DFT results

With MS2, we obtain for a sheet of GaTe (on the lattice of GaSe) a conduction-band effective mass of 0.27 mₑ.
Calculations on BaAlSi (space group P-6m2, no. 187) with DFT-r2SCAN (remark: without LO-TO splitting) yield a highest phonon wavenumber at q = 0 (without LO–TO splitting) of 417 cm^-1.
With PET-MAD-S 1.6 (machine-learned potential), we obtain for Au4InSn (space group C2, no. 5) (ε_biax = -0.8% in the (001) plane) (remark: doubtful) a cell volume per atom of 20.9 Å^3/atom.
With optB88-vdW, we obtain for sulvanite-type copper tantalum selenide (+0.8% [111] uniaxial strain) a cell volume per atom of 23.4 Å^3/atom.
Calculations on Na2Li2TeSe (space group R3m, no. 160) with HSE06@PBE yield a theoretical energy gap of 2.91 eV.
With SCAN, we obtain for SbNbS4 (space group P3m1, no. 156) a density of electronic states g(E) within roughly 0.2 eV on either side of the Fermi level of 0.593 states/eV per atom.
With DFT-PBE, we obtain for InGaAs2 (space group Cm, no. 8) a total energy with respect to the Cm configuration with 61% unlike-atom pairs of 10.45 meV/atom.
Calculations on RuCoGeSi (space group Pmn21, no. 31) with r²SCAN+rVV10 yield a magnetic moment per atom of 0.19 μB per atom.